First-principles data

When Ru(C5H7O2)3 at the bare W(110) surface (coverage 0.67 per nm², intact) is calculated with r²SCAN+rVV10 (remark: partly dissociated, with a bond stretched by over 18%; at best metastable, as a reacted form is lower in r2SCAN+rVV10), the Q<sub>Bader</sub>(adsorbate), net is -3.43 e, the work function shift upon adsorption is -1.45 eV and the absolute value of the Hirshfeld magnetic moment on the adsorbate is 0.00 Bohr magnetons. We ran r²SCAN ΔSCF on r²SCAN+rVV10 geometries on an F atom (in F3Si; bonded to Si; one of 3 alike) of reacted SiF4 (split into CH3F3Si (with CH3 from the slab, with no bond to the surface) and F (on Si)) on (101) surface of α-cristobalite SiO<sub>2</sub> bearing 2.4 trimethylsiloxy and 2.4 OH groups per square nanometer (coverage 0.61 per nm²) (remark: its lab check passed, but had no case like this; one of several forms of this termination; other products may be lower) and found that its BE(F 1s) relative to E<sub>vac</sub> of the surface prior to adsorption (single-line experimental calibration) is 692.28 eV. We ran ωB97X-D3(BJ) on the gas-phase protolysis Ru(EtCp)(dmpd) + HCl → Ru(dmpd)Cl + EtCpH (EtCpH: 1-ethylcyclopentadiene, dmpd: 2,4-dimethylpentadienyl) and found that its length of the reacting Ru–C bond in the first reactant is 2.18 Å, its Mayer bond order of the reacting Ru-C bond in the first reactant is 2.23, its net charge on the Ru atom in reactant 1 by Hirshfeld partitioning is 0.34 e, its r(H-Cl) for the reacting bond of reactant 2 is 1.28 Å and its H-Cl Mayer BO (reacting bond, reactant 2) is 0.99. When the Si-N bond-breaking reaction in wet etching of silicon nitride by aqueous F⁻ (cluster model Si(NH<sub>2</sub>)<sub>3</sub>-NHSi(NH<sub>2</sub>)<sub>3</sub>) (3 further explicit waters, etchant at 1 mol/L, associative path) is calculated with r²SCAN-D4/SMD//B3LYP-D4 (remark: this method missed its lab check; the change with temperature is unreliable; ωB97M-V's Si-N barriers are far below those from measured etch rates), the log₁₀(k<sub>TST</sub>/s⁻¹) per bond (80 °C, [etchant] = 1 M) is 1.7. When the reaction Ge2H6(g) + H* → GeH3* + GeH4(g) (exchange with a surface group; the molecule's Ge atom gives one of its own H atoms to the leaving group, and takes the surface's) at a surface Ge atom on H-covered Ge(001)-2×1 (2.56 nm² cell) is calculated with ωB97M-V//r²SCAN+rVV10 with a CCSD(T) cluster correction (remark: not checked against measurements), the adsorption energy prior to reaction, negative for binding is -0.51 eV, the reaction energy from separated reactants to separated products is -0.33 eV, the E<sub>rxn</sub> with the gaseous product still adsorbed, relative to the separated reactants is -0.62 eV and the desorption energy of the gaseous product is 0.30 eV. We ran RPBE//r²SCAN+rVV10 on the reaction Si-H* + CoCp2 → Si-Co(C5H5)* + CpH (ligand exchange on a hydrogen-ended surface) on Si(100)-(2×1), with one H on each dimer atom (1.18 nm² cell) (remark: not checked against measurements; a spin crossing wasn't calculated) and found that its activation energy from the adsorbed state is 1.52 eV, its TS energy vs. separated reactants is 1.79 eV and its activation energy of the reverse reaction starting from an intermediate is 0.47 eV. When the vacancy-mediated Ta self-diffusion jump in tantalum (space group #229) (2.86 Å jump with fractional vector 0.5, 0.5, 0.5) is calculated with GGA-PBEsol (remark: not checked against measurements), the energy barrier E<sub>b</sub> is 0.76 eV. We ran PBEsol on r²SCAN+rVV10 geometries on a polar o-phase (Pca21) Hf<sub>0.5</sub>Zr<sub>0.5</sub>O<sub>2</sub> (100) film with 6 layers of metal ions and vacuum on both sides (polar axis c, Hf and Zr in alternate planes, 1×2 cell, bare, doped with 1 Si for Hf per 51 Å² cell, dopants in the second cation layer at the face with the lower vacuum level before doping) (remark: the same calculation in r2SCAN+rVV10 missed its lab check; the doped film is only metastable; includes the doped film's leaving its phase with the dopants in the middle) and found that its segregation energy, E(Si at this site) − E(Si at slab center) is 0.143 eV per Si.